Calculated properties

* AgPt (P4/mmm, #123): r2SCAN (remark: doubtful: it includes the strain energy of another functional's geometry) energy of mixing from Ag and Pt in the Fm-3m structure 12.80 meV/atom